DFT results

At the RPBE//rev-vdW-DF2 level, the reaction Rh(EtCp)(chd)* + O* → Rh(cyclo[C(CHCH3)CHCHCHCH])(chd)* + OH* on Rh(211) precovered with 7.9 O per nm² (1.78 nm² cell, chd: 1,3-cyclohexadiene) (remark: the layer rearranges into a higher form than its reference, and a lower one may exist; the clean surface's cell may differ in width; it binds differently on the clean surface) shows a TS energy shift, covered minus clean surface, gas-referenced of 2.08 eV.
At the r²SCAN+rVV10//rev-vdW-DF2 level, the reaction Ru(CH2CHCHCH2)(PhEt)* → Ru(CH2CHCHCH2)* + PhEt* on Ru(0001) precovered with 0.6 PhEt per nm² (1.59 nm² cell, PhEt: ethylbenzene) (remark: the same calculation in rev-vdW-DF2 missed its lab check on clean surfaces' barriers; the clean surface was searched harder than the layer; the top lies below the separated reactants or products) shows a TS energy shift, covered minus clean surface, gas-referenced of 0.21 eV.
According to RPBE//rev-vdW-DF2, the reaction Mo(C6H6)(CO)3* → Mo(cyclo[CCHCHCHCHCH])(CO)3* + H* on Mo(110) precovered with 11.4 H per nm² (1.75 nm² cell) (remark: the barrier may be too high, as the path starts above the reactants' lowest state; it binds differently on the clean surface) has a TS energy shift, covered minus clean surface, gas-referenced of 2.15 eV.
According to rev-vdW-DF2, the reaction Ir(hfac)(CO)2* → Ir(CO)2* + hfac* on Ir(111) precovered with 5.6 NH per nm² (1.61 nm² cell, hfac: hexafluoroacetylacetonate) (remark: this method missed its lab check on clean surfaces' barriers; the layer has a lower arrangement that the search missed; the barrier may be too high, as the path starts above the reactants' lowest state; counts from the reactant's rearranged layer; the top may be too high, as its layer is in a higher form than the reactant's; the search may have missed a lower arrangement of the layer; the clean surface's value is doubtful) has a TS energy shift, covered minus clean surface, gas-referenced of 0.89 eV.